HCO(ads) on Ru(0001) at a preadsorbed hfac coverage of 1.3 nm⁻², 1.59 nm² cell, hfac: hexafluoroacetylacetonate
functional: rev-vdW-DF2
net Bader charge on the adsorbate: -0.37 e
work function change on adsorption: -0.08 eV
highest harmonic wavenumber of the adsorbate: 2851 cm-1